First-principles data

crystal; space group; case; functional; remark; defect formation energy [eV]
Zr5CN4; C2/m; neutral V_N center (site 2 of 2), 30 atoms per supercell, pure elements as reference; r²SCAN; -; 3.68
SiGeC2; P-4m2; neutral Ge-on-C antisite (next to 2 Ge and 2 Si), 32-atom cell, from the pure elements; PBEsol+D3(BJ); doubtful: it includes the strain energy of another functional's geometry; 3.50
TaNbCo4; F-43m; neutral V_Nb center, 24 atoms per supercell, pure elements as reference; MACE-MPA-0 (machine-learned potential); -; 2.83
NaLiY2Se4; C2/m; neutral Y_i center, 32 atoms per supercell, pure elements as reference; SevenNet-l3i5+D3(BJ) (machine-learned potential); -; -0.92
TaW2N3; P31c; neutral V_Ta center, 36 atoms per supercell, pure elements as reference; PET-OMat-S (machine-learned potential); -; 0.17
willemite-II Si3N4; -; neutral H_i center, 28-atom cell, N-rich growth conditions; r²SCAN+D4; doubtful: it includes the strain energy of another functional's geometry; 3.70
LaB6; Pm-3m; neutral La vacancy, 28-atom cell, B-rich; GGA-PBEsol; -; 0.76
NbW2MoSe8; Pmm2; neutral Mo_W center (site 1 of 2), 24 atoms per supercell, pure elements as reference; PET-OMat-S (machine-learned potential); doubtful: it includes the strain energy of another functional's geometry; -0.33
NbWS4; P-6m2; neutral V_Nb center, 24 atoms per supercell, pure elements as reference; SevenNet-0 (machine-learned potential); doubtful: it includes the strain energy of another functional's geometry; 4.44
TiNbCo4; F-43m; neutral Ti_Co center, 24 atoms per supercell, pure elements as reference; r²SCAN; doubtful: it includes the strain energy of another functional's geometry; -0.13
GaAl4N5; R3m; neutral Al_Ga center, 40 atoms per supercell, pure elements as reference; MACE-MPA-0 (machine-learned potential); -; -1.87
PtPdGeSi; Pmc2_1; neutral Pt_Pd center, 32 atoms per supercell, pure elements as reference; GGA-PBE; -; -0.23